Within ωB97M(2) with measured sublimation enthalpies, the net process consuming one WOCl4(g) and 4/3 NH3(g) and producing 2/3 N2(g), 1/2 O2(g) and 4 HCl(g) per atom of solid W deposited (remark: the same calculation in ωB97M-V missed its lab check) is found to have a reaction enthalpy at 298 K of 4.13 eV.
a regular Si-Si bond with added H and OH near the interface of SiO2 on Si(001) (model 3) (1.6 angstroms inside the silicon from interface 1) was studied in HISS (remark: one site in one model; a lower structure may be missing; its rebonding leaves an atom further out short of a bond; its depth differs with its charge; not checked against measurements), where its binding energy (positive if bound) relative to a free H atom and a free OH radical (charge +1 before and after) equals 6.26 eV.
The recoil ejection of ZrBr3 from the surface of monoclinic ZrO2 (-111) slab, initially bare and then modified by exchanging O for 2 Br (6.8 per nm²) (single-trajectory MD, 2.348 eV recoil of the whole ZrBr3 group along the outward surface normal, 3 Zr-Br bonds to the surface, Zr 2.12 Å below the highest atom, 1.33 nm² cell, 0 K, departing fragment including ligands taken along by the kicked atoms and excluding any that broke off) was studied in r2SCAN molecular dynamics (remark: may be off, as the trajectory didn't conserve energy well), where its force pulling the departing fragment back (at 44.04 fs) equals 0.90 eV/Å, its force pulling the departing fragment back (at 95.04 fs) equals 0.91 eV/Å, its force pulling the departing fragment back (at 149.04 fs) equals 0.87 eV/Å, its force pulling the departing fragment back (at 218.04 fs) equals 0.67 eV/Å, its force pulling the departing fragment back (at 305.03 fs) equals 0.65 eV/Å and its force pulling the departing fragment back (at 416.03 fs) equals 0.25 eV/Å.
Within r2SCAN on HSE06 geometries, fluorine at the oxygen position in zircon (ZrSiO4) (charge 0, spin 1/2, about Cs symmetry, nucleus: O with 1 Si at 1.63 Å and 2 Zr at 2.20 to 2.26 Å, 2.26 Å from the atom with the most spin) (remark: this charge is never the stable one) is found to have a net spin on the atom (in its Voronoi cell) of 0.024 electrons.